Calculations on MgNa₂SiSe₄ [I4̄2m] with HSE06 yield a formation energy of -1.01 eV/atom.
With LDA, we obtain for ordered Zr₀.₅Ti₀.₅O₂ [Pmmm] (+2.4% strain along [010], no Poisson relaxation) (remark: doubtful) an average electron effective mass of 0.96 m_0.
With SevenNet-l3i5 (machine-learned potential), we obtain for Ba2TlO3F [P4/nmm] a formation energy of -2.21 eV/atom.
Calculations on Co5Al2 [R-3m] with PBEsol+DMFT yield a largest local d moment surviving at long times in the paramagnet of 1.421 Bohr magnetons, a largest instantaneous d-shell moment m_inst of 1.788 Bohr magnetons and a QP mass enhancement of 3.296.
With PBEsol, we obtain for Pd₅Si [P6̄2m] an average volume per atom of 14.1 Å³ per atom.
With PBEsol, we obtain for MgZnO2 [P3m1] a computed bandgap energy of 1.69 eV. In the lab, Mg0.5Zn0.5O (alloy) shows a band gap of 4.5 eV (film).
Calculations on RbAlPH [P6₃mc] with PBEsol yield a lowest q = 0 optical phonon frequency ν_opt (minus sign if imaginary) of 62.87 cm-1, a mean electronic dielectric constant ε_∞ of 5.553, a mean long-wavelength refractive index of 2.357 and a birefringence n_∥ − n_⊥ relative to the optic axis of -0.367.
Calculations on Ca₃Cu₃Ga₆Sn₂Si [C2] (under 3 GPa pressure) with r²SCAN yield a computed bandgap energy of 0.00 eV.
With PBEsol, we obtain for ordered ZnSe₀.₅Te₀.₅ [Pmmn] a formation energy of -0.27 eV/atom.
With PET-OMAD-S (machine-learned potential), we obtain for LiIn₂Te₃I [Cm] an average volume per atom of 35.1 Å³ per atom.
Calculations on FePd [Pm-3m] with PBEsol (remark: not the ground state) yield a density of states N(E) averaged over approximately E_F ± 0.2 eV of 1.473 states/eV per atom, a Fermi-surface average of v_F of 2.786 10⁵ m/s, a near-E_F spin polarization of -83.10 %, an elastic stiffness constant C11 of 124.2 GPa, an elastic stiffness constant C12 of 211.5 GPa and an elastic stiffness constant C44 of 84.58 GPa.
Calculations on AgI3 [R-3m] (at 3 GPa) with vdW-DF2 yield a computed bandgap energy of 0.00 eV.
With r²SCAN, we obtain for Ag2ZnGa2S5 [Cm] (-0.5% biaxial strain in the (001) plane) an average volume per atom of 21.0 Å³ per atom.
With PBEsol, we obtain for PbGeO₄ [Cmmm] a bulk modulus K of 176 GPa.
Calculations on Ca3TiAl2O9 [P-3m1] with PBEsol yield a density of states N(E) averaged over approximately E_F ± 0.4 eV of 0.468 states/eV per atom.
With PET-OMat-S (machine-learned potential), we obtain for Fe2Co7Pt3 [Cm] an average volume per atom of 12.4 Å³ per atom.
Calculations on CoBi2O6 [P-31m] with PBEsol (remark: doubtful) yield an average volume per atom of 12.1 Å³ per atom.
Calculations on HfRuRhIn [P4̄3m] (-1.5% equibiaxial strain in (111)) with GAM yield an energy relative to the unstrained structure of 10.26 meV per atom and an average in-plane stress (tensile positive) of -5.998 GPa.
With MACE-MPA-0 (machine-learned potential), we obtain for Hf2NbNi4Ge4 [Immm] a formation energy of -0.59 eV/atom.
Calculations on SrLa₂Ag₃Au₃ [P6̄2m] with PBEsol yield a density of states N(E) averaged over approximately E_F ± 0.2 eV of 0.688 states/eV per atom.
Calculations on Ta4NbW5 [P4/mmm] with r²SCAN+rVV10 yield an average volume per atom of 16.6 Å³ per atom.
With PET-OMAD-S (machine-learned potential), we obtain for Ba₂Au₂Zn [C2/m] an average volume per atom of 29.2 Å³ per atom.
With SCAN, we obtain for MoBr₃ [Pm3̄m] (remark: not the ground state; doubtful: the result may owe much to the strain of another method's geometry) a density of states N(E) averaged over approximately E_F ± 0.2 eV of 0.482 states/eV per atom, a Fermi-surface average of v_F of 1.649 10⁵ m/s, a near-E_F spin polarization of 100 % and a largest local spin magnetic moment μ_spin of 2.361 Bohr magnetons.
Calculations on Sr₈RuIrO₁₂ [R3̄] with r²SCAN yield an average volume per atom of 14.9 Å³ per atom.